We ran DFT-PBE on Tl3NbSe4 [I-43m] and found that its a is 8.042 Å, its mass density is 6.525 g cm⁻³, its mean NN distance is 2.743 Å, its minimum first-shell distance around Nb is 2.419 Å and its distance from niobium to the furthest atom in its first coordination sphere is 2.419 Å.

We ran PBE+D3(BJ) on TaIrS4 [Pmn21] ((001) biaxial strain, ε = +0.8%) and found that its a is 3.489 Å, its unit-cell edge length b is 11.32 Å, its c-axis lattice parameter is 11.42 Å, its mass density is 7.385 g cm⁻³, its mean NN distance is 2.393 Å and its minimum first-shell distance around S is 2.343 Å.

We ran DFT-PBEsol on Ba2PbGeF12 [C2/m] and found that its a is 6.514 Å, its unit-cell edge length b is 7.465 Å, its c-axis lattice parameter is 9.955 Å, its mass density is 5.491 g cm⁻³, its mean NN distance is 2.049 Å and its interaxial angle β in the conventional cell is 102.1 °.

When tantalum pentoxide (Ta2O5) [Pmm2] (external pressure of 5 GPa) is calculated with DFT (LDA), the a is 3.786 Å, the unit-cell edge length b is 7.170 Å, the c-axis lattice parameter is 6.134 Å, the mass density is 8.813 g cm⁻³, the mean NN distance is 1.916 Å and the minimum first-shell distance around O is 1.904 Å. In the lab, Ta2O5 (phase not stated) at ambient pressure shows a density of 8.311 g/cm³.

We ran DFT-PBE on In4SiGe3O14 [R-3m] (uniaxial [1-100] strain of -3%) and found that its a is 6.820 Å, its c-axis lattice parameter is 16.97 Å, its mass density is 6.639 g cm⁻³, its mean NN distance is 1.922 Å, its minimum first-shell distance around Ge is 1.870 Å and its distance from germanium to the furthest atom in its first coordination sphere is 1.943 Å.

When Ruddlesden-Popper Sr2MoO4 (uniaxial [110] strain of -2.4%) is calculated with DFT-PBEsol, the a is 3.854 Å, the c-axis lattice parameter is 12.85 Å, the mass density is 5.834 g cm⁻³, the mean NN distance is 2.114 Å, the minimum first-shell distance around Mo is 1.927 Å and the distance from molybdenum to the furthest atom in its first coordination sphere is 2.103 Å. When unstrained Sr2MoO4 (K2MgF4 type, I4/mmm) is measured, a = 3.92, c = 12.84 Å.

We ran DFT-PBEsol on LaAs3O8 [Cm] (external pressure of 3 GPa) and found that its a is 13.40 Å, its unit-cell edge length b is 3.804 Å, its c-axis lattice parameter is 5.281 Å, its mass density is 6.078 g cm⁻³, its mean NN distance is 1.877 Å and its minimum first-shell distance around O is 1.722 Å.

We ran DFT-PBEsol on Ge2HfN4 [Pm] ((010) biaxial strain, ε = +3%) and found that its a is 8.349 Å, its unit-cell edge length b is 3.152 Å, its c-axis lattice parameter is 8.555 Å, its mass density is 6.237 g cm⁻³, its mean NN distance is 1.902 Å and its minimum first-shell distance around N is 1.869 Å.

When Si2GeO6 [C2] ((001) biaxial strain, ε = +0.75%) is calculated with DFT-PBEsol, the a is 8.723 Å, the unit-cell edge length b is 4.961 Å, the c-axis lattice parameter is 5.506 Å, the mass density is 3.134 g cm⁻³, the mean NN distance is 1.650 Å and the (001) out-of-plane strain is -0.292 %.

We ran DFT (r2SCAN) on Ba3SrMo4O16 [P1] and found that its a is 5.561 Å, its unit-cell edge length b is 7.418 Å, its c-axis lattice parameter is 10.81 Å, its mass density is 4.860 g cm⁻³, its mean NN distance is 1.925 Å and its minimum first-shell distance around Sr is 2.619 Å.

We ran DFT-PBEsol on tungsten phosphide (WP) [P-6m2] and found that its a is 3.214 Å, its c-axis lattice parameter is 3.192 Å, its mass density is 12.49 g cm⁻³ and its mean NN distance is 2.448 Å. In the lab, WP (Pnma) shows a density of 12.365 g/cm³ (X-ray).

We ran rev-vdW-DF2 on SnWTe4 [P2/m] (external pressure of 4 GPa) and found that its a is 5.954 Å, its unit-cell edge length b is 3.617 Å, its c-axis lattice parameter is 7.511 Å, its mass density is 8.393 g cm⁻³, its mean NN distance is 2.746 Å and its average of the 3 shortest interatomic distances from the Te site is 2.856 Å.